DFT results

Crystal & System & Functional & Remark & Result \\
\hline
free-standing (011) slab of polar orthorhombic (Pca21) Hf0.5Zr0.5O2 with 8 cation layers & polar axis: c, cation order: alternating Hf/Zr planes, biaxial strain: -3%, adsorbates: none & HSE06 on r2SCAN+rVV10 geometries & not checked against measurements; includes the effect of the field from its faces' net charge; it may have no barrier to the lower form; only metastable & (E_slab − N·E_bulk)/(2A), with E_bulk at the same strain as the slab 1.949 J m⁻²; energy with respect to strain-free monoclinic bulk (P21/c) 677.7 meV per cation \\
free-standing (001) slab of polar orthorhombic (Pca21) ZrO2 with 6 cation layers & polar axis along c, uptake of 1 HCl per face per 27 Å² cell, face polarity as cut & PBEsol on r2SCAN+rVV10 geometries & not checked against measurements; the film left that phase as it relaxed, and what it became depends on the search & surface excess energy per unit area relative to the parent crystal and gaseous HCl at 0 K, averaged over both sides 0.232 J m⁻²; relative energy ΔE taking the bulk m-phase (P21/c) and isolated HCl at 0 K as zero 116.6 meV per cation \\
unsupported (0001) nanosheet of 6 cation layers taken from the wurtzite polymorph of ZnO (P6_3mc) & 2×2 surface unit cell (36 Å²) with 4 each of NH2⁻ and H⁺ adsorbed on the positive and negative sides, respectively & r2SCAN on r2SCAN+rVV10 geometries & not checked against measurements; includes the effect of the field from its faces' net charge & surface excess energy per unit area relative to the parent crystal and gaseous NH3 at 0 K, averaged over both sides 1.082 J m⁻²; total energy referenced to the bulk P63mc wurtzite crystal and isolated NH3 molecules (T = 0 K) 203.6 meV per cation \\
T-phase (P42/nmc) HfO2 (112) film with 8 layers of metal ions and vacuum on both sides & orientation given for a 3.6 × 3.6 × 5.2 Å bulk cell, each surface carrying 3 adsorbed NH3 per 36 Å² & one-shot HSE06 on r2SCAN+rVV10 orbitals and geometries & not checked against measurements; the film left that phase as it relaxed, and what it became depends on the search & surface excess energy per unit area relative to the parent crystal and gaseous NH3 at 0 K, averaged over both sides 0.040 J m⁻² \\
a free-standing (0001) film of 4 cation layers cut from hexagonal (P-3m1) La2O3 & indexed on a 3.9 × 3.9 × 6.1 Å cell, 2×2 cell, with 1 × (O replaced by 2 Cl) on each face per 53 Å² cell & one-shot HSE06 on r2SCAN+rVV10 orbitals and geometries & not checked against measurements; the film left that phase as it relaxed, and what it became depends on the search & surface excess energy per unit area, averaged over the top and bottom surfaces and referenced to the crystal and free HCl and H2O at 0 K -0.075 J m⁻²; energy relative to the bulk hexagonal (P-3m1) phase and free HCl and H2O at 0 K -31.2 meV per cation; substitution energy per O replaced with 2 Cl, relative to the clean slab, with HCl as reactant and H2O as by-product (negative if exothermic) -2.658 eV \\